Formula  Space group  Method  Atomic volume [Å^3/atom]
Sr6ScAl(BO3)6  R-3  r²SCANh  11.7
BiAl2Se4  P4/nnc  HSE06+D3  25.2
Pt5B2  C2/c  r²SCAN  13.0
Ni5Pt4  I4/mmm  r²SCAN  12.9
In2SbSe  P4/mmm  r²SCAN  26.5
Ta2Ni3Ga  P6_3/mmc  r²SCAN  13.2
InGeTe2  R-3m  r²SCAN+rVV10  27.8
Y2MnFeO6  P2_1/c  r²SCAN  11.2